DFT-LDA predicts that tetragonal (P42/nmc) HfO2 with uncompensated vacancies on 1.56% of the O sites (stress-free, Hf32O63 cell) (remark: not checked against measurements) has a mean high-frequency relative permittivity of 5.42.
r2SCAN+rVV10 gives ZrO$_2$ in the monoclinic P21/c structure, cation sublattice 12.5% occupied by Mo and 6.25% vacant to compensate the dopant charge (fully relaxed Zr$_{26}$Mo$_4$O$_{64}$ supercell, one special quasi-random structure) (remark: not checked against measurements) a mean high-frequency relative permittivity of 5.07.
HSE06 hybrid DFT gives the tetragonal (P42/nmc) phase of ZrO$_2$ with cation-site Y on 6.25% of cation sites and anion-site F on 3.12% of anion sites (fully relaxed Zr$_{30}$Y$_2$O$_{62}$F$_2$ supercell, one special quasi-random structure) (remark: not checked against measurements) a mean high-frequency relative permittivity of 4.61.
r2SCAN+rVV10 gives strontium-doped tetragonal Hf$_{0.5}$Zr$_{0.5}$O$_2$ (space group P42/nmc) with Sr on 3.12% of its cation sites and compensating vacancies on 1.56% of its O sites (on a (111) polar-phase template at 0% epitaxial strain, in its own energetically favored orientation, one Zr$_{16}$Hf$_{15}$SrO$_{63}$ quasirandom configuration) (remark: not checked against measurements) a mean high-frequency relative permittivity of 4.88.
HSE06 hybrid DFT predicts that Hf$_{0.5}$Zr$_{0.5}$O$_2$ (polar orthorhombic, Pca2_1) co-doped with Gd on 6.25% and Sc on 6.25% of cation sites, with charge-compensating vacancies on 3.12% of the O sublattice (fully relaxed Hf$_{14}$Zr$_{14}$Gd$_2$Sc$_2$O$_{62}$ supercell, one special quasi-random structure) (remark: not checked against measurements; the polar phase is strongly distorted) has a mean high-frequency relative permittivity of 4.45.
DFT (PBEsol) predicts that gadolinium-doped tetragonal HfO$_2$ (space group P42/nmc) with Gd on 12.5% of its cation sites and compensating vacancies on 3.12% of its O sites (on a (111) polar-phase template at +2% epitaxial strain, in its own energetically favored orientation, one Hf$_{28}$Gd$_4$O$_{62}$ quasirandom configuration) (remark: not checked against measurements; the tetragonal cell is distorted, and is tetragonal only on average) has a mean high-frequency relative permittivity of 5.02.
DFT (PBEsol) predicts that monoclinic ZrO$_2$ (P21/c) alloyed with Sc and Mo at 6.25% and 3.12% of the metal sites, respectively (fully relaxed Zr$_{29}$Sc$_2$MoO$_{64}$ supercell, one special quasi-random structure) (remark: not checked against measurements) has a mean high-frequency relative permittivity of 5.43.
r2SCAN+rVV10 gives tetragonal (P42/nmc) HfO2 with Sc on 6.25% of the cation sites, compensating vacancies on 1.56% of the O sites and uncompensated vacancies on 1.56% of the O sites (stress-free, one quasi-random Hf30Sc2O62 cell) (remark: not checked against measurements; the tetragonal cell is distorted, and is tetragonal only on average) a mean high-frequency relative permittivity of 4.87.
DFT (PBEsol) gives polar orthorhombic (Pca21) ZrO2 with Ga on 3.12% of the cation sites and Ta on 3.12% of the cation sites (stress-free, one quasi-random Zr30GaTaO64 cell) (remark: not checked against measurements) a mean high-frequency relative permittivity of 5.52.
r2SCAN meta-GGA predicts that monoclinic Hf$_{0.5}$Zr$_{0.5}$O$_2$ (P21/c) alloyed with Gd and Ta at 6.25% and 6.25% of the metal sites, respectively (fully relaxed Hf$_{14}$Zr$_{14}$Gd$_2$Ta$_2$O$_{64}$ supercell, one special quasi-random structure) (remark: not checked against measurements) has a mean high-frequency relative permittivity of 4.72.
r2SCAN meta-GGA predicts that polar orthorhombic (Pca21) ZrO2 with Lu on 12.5% of the cation sites and compensating vacancies on 3.12% of the O sites (stress-free, one quasi-random Zr28Lu4O62 cell) (remark: not checked against measurements) has a mean high-frequency relative permittivity of 4.87.
HSE06 hybrid DFT predicts that Eu-doped polar orthorhombic HfO$_2$ (Pca2₁) with Eu on 12.5% of cation sites and charge-compensating vacancies on 3.12% of O sites (fully relaxed Hf$_{28}$Eu$_4$O$_{62}$ supercell, one special quasi-random structure) (remark: not checked against measurements) has a mean high-frequency relative permittivity of 4.31.
r2SCAN meta-GGA predicts that scandium-doped tetragonal ZrO$_2$ (space group P42/nmc) with Sc on 6.25% of its cation sites and compensating vacancies on 1.56% of its O sites (fully relaxed Zr$_{30}$Sc$_2$O$_{63}$ supercell, one special quasi-random structure) (remark: not checked against measurements) has a mean high-frequency relative permittivity of 5.04.
r2SCAN+rVV10 predicts that Hf$_{0.5}$Zr$_{0.5}$O$_2$ (polar orthorhombic, Pca2_1) co-doped with La on 6.25% and Si on 3.12% of cation sites, with charge-compensating vacancies on 1.56% of the O sublattice (fully relaxed Zr$_{15}$Hf$_{14}$La$_2$SiO$_{63}$ supercell, one special quasi-random structure) (remark: not checked against measurements) has a mean high-frequency relative permittivity of 4.78.
DFT-LDA gives P42/nmc-phase ZrO$_2$ (tetragonal) (in-plane lattice fixed to the polar phase's (101) plane at -1% biaxial strain, most stable orientation of this phase) (remark: not checked against measurements) a mean high-frequency relative permittivity of 5.59.
r2SCAN meta-GGA predicts that Lu,Ta-codoped polar orthorhombic HfO$_2$ (Pca2₁) with 12.5% Lu and 12.5% Ta on the cation sites (fully relaxed Hf$_{24}$Lu$_4$Ta$_4$O$_{64}$ supercell, one special quasi-random structure) (remark: not checked against measurements) has a mean high-frequency relative permittivity of 4.77.
DFT-LDA predicts that tetragonal (P42/nmc) ZrO2 with Lu on 12.5% of the cation sites and Nb on 12.5% of the cation sites (stress-free, one quasi-random Zr24Lu4Nb4O64 cell) (remark: not checked against measurements) has a mean high-frequency relative permittivity of 5.60.
DFT (PBEsol) gives magnesium-doped tetragonal Hf$_{0.5}$Zr$_{0.5}$O$_2$ (space group P42/nmc) with Mg on 3.12% of its cation sites and compensating vacancies on 1.56% of its O sites (on a (111) polar-phase template at -1% epitaxial strain, in its own energetically favored orientation, one Zr$_{16}$Hf$_{15}$MgO$_{63}$ quasirandom configuration) (remark: not checked against measurements; the tetragonal cell is distorted, and is tetragonal only on average) a mean high-frequency relative permittivity of 5.28.
DFT-LDA gives lanthanum-doped tetragonal Hf$_{0.5}$Zr$_{0.5}$O$_2$ (space group P42/nmc) with La on 6.25% of its cation sites and compensating vacancies on 1.56% of its O sites (on a (111) polar-phase template at -1% epitaxial strain, in its own energetically favored orientation, one Hf$_{15}$Zr$_{15}$La$_2$O$_{63}$ quasirandom configuration) (remark: not checked against measurements; the tetragonal cell is distorted, and is tetragonal only on average) a mean high-frequency relative permittivity of 5.33.
r2SCAN+rVV10 predicts that ZrO$_2$ (polar orthorhombic, Pca2_1) co-doped with Y on 6.25% and Ga on 6.25% of cation sites, with charge-compensating vacancies on 3.12% of the O sublattice (fully relaxed Zr$_{28}$Y$_2$Ga$_2$O$_{62}$ supercell, one special quasi-random structure) (remark: not checked against measurements) has a mean high-frequency relative permittivity of 4.89.
DFT (PBEsol) predicts that lanthanum-doped tetragonal HfO$_2$ (space group P42/nmc) with La on 6.25% of its cation sites and compensating vacancies on 1.56% of its O sites (on a (111) polar-phase template at -2% epitaxial strain, in its own energetically favored orientation, one Hf$_{30}$La$_2$O$_{63}$ quasirandom configuration) (remark: not checked against measurements; the tetragonal cell is distorted, and is tetragonal only on average) has a mean high-frequency relative permittivity of 5.14.
r2SCAN meta-GGA gives Ga-doped polar orthorhombic Hf$_{0.5}$Zr$_{0.5}$O$_2$ (Pca2₁) with Ga on 6.25% of cation sites and charge-compensating vacancies on 1.56% of O sites (fully relaxed Hf$_{15}$Zr$_{15}$Ga$_2$O$_{63}$ supercell, one special quasi-random structure) (remark: not checked against measurements) a mean high-frequency relative permittivity of 4.81.
DFT (PBEsol) gives monoclinic HfO$_2$ (P21/c) alloyed with Sc and Ta at 6.25% and 6.25% of the metal sites, respectively (fully relaxed Hf$_{28}$Sc$_2$Ta$_2$O$_{64}$ supercell, one special quasi-random structure) (remark: not checked against measurements) a mean high-frequency relative permittivity of 5.03.
r2SCAN+rVV10 predicts that tetragonal (P42/nmc) Hf0.5Zr0.5O2 with Ba on 6.25% of the cation sites and compensating vacancies on 3.12% of the O sites (clamped to the polar phase's (111) plane at -2% biaxial strain, in its own lowest orientation, one quasi-random Hf15Zr15Ba2O62 cell) (remark: not checked against measurements; the tetragonal cell is distorted, and is tetragonal only on average) has a mean high-frequency relative permittivity of 4.81.